First-principles data

When NiRu3Sb8 in P2/m is calculated with r²SCAN, the bulk elastic modulus is 114 GPa. When Mn3Fe3BP2 in P-62m, no. 189 is calculated with r²SCAN, the bulk elastic modulus is 199 GPa.